Formula & System & Theory & Remark & Result \\
\hline
S-doped GaAs (F-43m, 3.4×10²⁰ cm⁻³, 1.56% of As sites substituted) & periodic array of neutral dopants, at the undoped r2SCAN lattice, no spin-orbit coupling & TASK on r²SCAN geometries & not checked against measurements & band velocity at E_F normalised to the undoped value after correction for band folding by the dopant array 0.99; spectral weight of the unfolded band at the Fermi surface 97 %; contribution of sulfur orbitals to the band on the Fermi surface (FS) 3.8 %; projected weight of the undoped band on the atom to be replaced, at the Fermi surface 0.6 % \\
β polymorph of Ga2O3 (C2/m) with 6.3×10²⁰ molybdenum atoms per cm³ in place of 1.67% of its gallium atoms & periodic array of neutral dopants, site beside 6 O, at the undoped r2SCAN lattice, no spin-orbit coupling & TASK on r²SCAN geometries & not checked against measurements & folding-corrected conduction band slope dE/dk relative to the undoped band's, at the energy one electron per dopant would fill up to 0.99; unfolded CB spectral weight at E_F assuming 1 e⁻ per dopant 98 %; site-projected CB weight on Mo (at the filling level for 1 electron/dopant) 0.3 %; contribution of the replaced host atom to the conduction band before doping, at the Fermi level for one electron per dopant 0.9 % \\
ZnO (P63mc) at a doping level of 1.2×10²¹ cm⁻³ (2.78% substitution of Zn by Al) & periodic array of neutral dopants, at the undoped r2SCAN lattice, no spin-orbit coupling & HSE06 on r²SCAN geometries & not checked against measurements & band velocity at E_F normalised to the undoped value after correction for band folding by the dopant array 1.02; spectral weight of the unfolded band at the Fermi surface 99 %; contribution of aluminum orbitals to the band on the Fermi surface (FS) 0.7 %; projected weight of the undoped band on the atom to be replaced, at the Fermi surface 1.3 % \\
ZnO (P63mc) with Y on 2.78% of the Zn sites (1.2×10²¹ cm⁻³) & periodic array of neutral dopants, at the undoped r2SCAN lattice, no spin-orbit coupling & HSE06 on r²SCAN geometries & not checked against measurements & band velocity at E_F normalised to the undoped value after correction for band folding by the dopant array 1.02; spectral weight of the unfolded band at the Fermi surface 97 %; contribution of yttrium orbitals to the band on the Fermi surface (FS) 1.5 %; projected weight of the undoped band on the atom to be replaced, at the Fermi surface 1.3 % \\